Computed values

crystal & space group & case & method & remark & density of states N(E) averaged over approximately E$_{F}$ ± 0.4 eV [states/eV per atom] \\
\hline
Ca$_{3}$LaSi$_{8}$ & P$\bar{4}$m2, no. 115 & - & revPBE & - & 0.298 \\
α-ZrSi & - & point defect W$_\text{Zr}$, 6.25% W substitution & BLYP & - & 0.340 \\
WMo$_{2}$C$_{3}$ & P$\bar{6}$m2, no. 187 & vanadium replacing W, substituted fraction x = 1/4 & DFT (r2SCAN) & - & 0.244 \\
LiPd$_{6}$Cd & P4/mmm, no. 123 & - & DFT-PBEsol & - & 0.835 \\
bcc Li & - & point defect V$_\text{Li}^{0}$, calculated in a cell of 54 atoms & DFT-PBEsol & - & 0.486 \\
LiAg2 & P2/m & neutral Li vacancy, 24-atom cell & BLYP & - & 0.260 \\
Bi$_{2}$Se & P$\bar{3}$m1, no. 164 & point defect V$_\text{Bi}^{0}$ (site 2 of 4), calculated in a cell of 36 atoms & revTPSS & doubtful & 0.371 \\
TaSi4C5 & P3m1 & - & GFN1-xTB (tight binding) & - & 0.276 \\
δ-HfN & - & point defect C$_\text{N}$, substituted fraction x = 1/27 & DFT (r2SCAN) & - & 0.262 \\
PtSe$_{2}$ & - & point defect Sb$_\text{Se}$ in a sheet, 7.14% Sb substitution & DFT-PBEsol & - & 0.257 \\
alpha-SnO & P4/nmm, no. 129 & point defect In$_\text{Sn}$, substituted fraction x = 1/16 & DFT (r2SCAN) & - & 0.083 \\
alpha′-Ag3In & Pm-3m & Cd substituting for In, 1 in 8 & DFT-PBEsol & - & 0.301 \\